We ran r²SCAN on SnCu₄SiS₆ in Cm and found that its frequency of the highest optical mode at Γ in the computed cell is 523.2 cm-1 and its mixing energy relative to Cu₂SiS₃ and Cu₂SnS₃ in the Cmc21 structure is 6.590 meV/atom. When GaNiTa in F4̄3m (+1% (001) biaxial strain) is calculated with HSE, the cell volume per atom is 15.6 Å³ per atom. When theta-MnN in I4/mmm (+1.6% biaxial strain in the (001) plane) is calculated with LDA, the DOS within ~0.4 eV of EF is 0.565 states/eV per atom and the maximum atom-resolved spin moment is 3.009 μ_B. In the lab, unstrained MnN (θ, tetragonally distorted rocksalt, I4/mmm) shows an ordered moment of 3.3 μB (for Mn, 298 K, neutron powder diffraction). We ran PET-OMat-S (machine-learned potential) on Zn₂Ni₃Y in Cmmm and found that its formation energy per atom is -0.41 eV atom⁻¹. When Pb₃STeSe in C2/m is calculated with PET-OMat-S (machine-learned potential), the cell volume per atom is 30.7 Å³ per atom. We ran r²SCAN on PbSnSi in Imm2 and found that its cell volume per atom is 31.4 Å³ per atom. We ran HSE on AlLi₂BS₄ in I4̄ and found that its a-axis length is 5.458 angstrom, its unit-cell parameter c is 9.273 angstrom, its volumetric mass density is 2.163 g/cc and its average nearest-neighbor distance ⟨dNN⟩ is 2.102 angstrom. When Al₅NiLa₃ in P6̄2m is calculated with r²SCAN, the cell volume per atom is 22.9 Å³ per atom. When AlIn2Se2S2 in C2/m is calculated with HSEsol, the DOS within ~0.4 eV of EF is 0.194 states/eV per atom and the mixing energy relative to In₃Se₂S₂ and Al₃Se₂S₂ in the C2/m structure is 38.97 meV/atom. When Bi₂Mn₂Ca in I4/mmm (pressurized to 0.5 GPa) is calculated with SOGGA, the cell volume per atom is 23.9 Å³ per atom. When Au₈Cr in I4/mmm is calculated with HSE, the cell volume per atom is 17.4 Å³ per atom. When Au₂YAs₂ in P3̄m1 is calculated with optB88-vdW, the DOS within ~0.2 eV of EF is 0.304 states/eV per atom. When ZnSbAs in P3m1 is calculated with r²SCAN, the DOS within ~0.2 eV of EF is 0.365 states/eV per atom and the average vF is 9.327 10⁵ m/s. We ran r2SCAN+D3(BJ)-ATM on RbH2SeI in Pmma and found that its formation energy per atom is -0.74 eV atom⁻¹. When CuZr₂Mg in P4mm is calculated with HSE, the computed band-gap energy is 0.00 eV. We ran PET-OMat-S (machine-learned potential) on Zn₃PbSe₂Te₂ in Pm (remark: without LO-TO splitting) and found that its top zone-centre optical mode is 207 cm-1. We ran GGA-PBEsol on tetragonal WBaO₄ (pressurized to 1.5 GPa) and found that its computed lowest direct bandgap is 4.753 eV. We ran MACE-MPA-0 (machine-learned potential) on Cs₄Sr₄AsPBi₂ in I4mm and found that its formation energy per atom is -0.73 eV atom⁻¹. We ran GGA-PBEsol on Ru₂VSi in Fm3̄m (pressurized to 2.5 GPa) (remark: not the ground state) and found that its lowest zone-center optical phonon frequency (negative if imaginary) is 242.8 cm-1. We ran HSE03 on Os₂O₅ in C2/m and found that its cell volume per atom is 12.7 Å³ per atom. We ran GGA-PBEsol on GaPdPt₂ in Fmmm and found that its cell volume per atom is 14.6 Å³ per atom. We ran GGA-PBEsol on GaSc₂S in C2/m and found that its computed band-gap energy is 0.00 eV. We ran r²SCAN on Ta₂Hf₂CN₃ in Pmmm and found that its formation energy per atom is -1.37 eV atom⁻¹. When Bi₂LaAs in C2/m is calculated with HISS, the computed band-gap energy is 0.00 eV.